Computed values

When ordered GaP0.8Sb0.2(100) (I-4) (4.4 Å thick film) is calculated with HSE12s+SOC, the WF is 4.43 eV.
When a neutral Cs vacancy in CsLiMgS2 (C2/m) (30-atom cell) is calculated with vdW-DF2, the calculated width of the largest electronic gap close to E_F is 3.131 eV and the calculated energy gap between occupied and unoccupied states is 0.000 eV.
When CdCoMnSi(110) (P4mm) (3.9 Å thick film) is calculated with LDA, the net magnetization is 0.88 μB/atom.
We ran PBEsol on a neutral Se vacancy (V_Se) (site 2 of 2) in ordered CdS0.5Se0.5 (P-1) (supercell of 36 atoms) and found that its calculated energy gap between occupied and unoccupied states is 0.000 eV.